First-principles data

Within r²SCAN, fluorite-type niobium dihydride is found to have a wavelength of the reflectance dip of 560 nm and a reflectivity at the dip wavelength of 44 %.

Within r²SCAN, monoclinic Ba2B5O9(OH) (space group P2_1/c, #14) is found to have an Eg (r2SCAN, no SOC) of 5.43 eV.

Within r2SCAN+rVV10, tetragonal FrI2F (space group P4/mmm, #123) is found to have a principal component of the electric field gradient at the fluorine site of 7.76 ×10²¹ V/m² and an asymmetry parameter of the electric field gradient at F of 0.00.

Within r2SCAN shifted to the HSE06 gap, Na6GaAs3 (space group P-1) is found to have a refractive index at 589 nm normal to the ab plane of 2.89, a refractive index at 589 nm nearly normal to the ac plane of 3.34 and a refractive index at 589 nm in a direction 4° from the a axis of 3.37.